MnCo3N [Pm-3m] by DFT (PBE) => ΔH_f -0.03 eV/atom
Cr3F7 [P-1] by r2SCAN+U => mean atomic volume 13.6 Å^3/atom
Rb2PaWO6 [Fm-3m] by HSE06 hybrid DFT => max. atomic moment 0.38 μ_B, saturation magnetisation μ_0M_s 0.00 T
CoNbPt2 [I4/mmm] by r2SCAN+rVV10 => lowest zone-centre optical mode frequency 119 cm-1, highest Γ-point phonon frequency without LO–TO splitting 219 cm-1
YNi4Cd [F-43m] by r2SCAN meta-GGA (remark: the magnetic order is undecided) => max. atomic moment 0.21 μ_B, saturation magnetisation μ_0M_s 0.09 T, Fermi-level spin polarization magnitude 32 %, energy of the lowest non-ferromagnetic order relative to the ferromagnetic state 2 meV per magnetic atom
Au3Cl6In [R-3] by HSEsol => theoretical VBM–CBM gap 3.69 eV
BeF2Li2O [R3m] by r2SCAN meta-GGA => ΔH_f -3.07 eV/atom
Bi2CaS2Se2 [R-3m] by r2SCAN meta-GGA => density 5.84 g/cm3, energy above the lowest-energy combination of other phases 17 meV per atom